| Compound | Space group | Case | Method | Volume [Å³ per atom] |
|---|---|---|---|---|
| PtPdGeSi | Pm, no. 6 | uniaxially strained by -2% along [001] | PBEsol | 15.3 |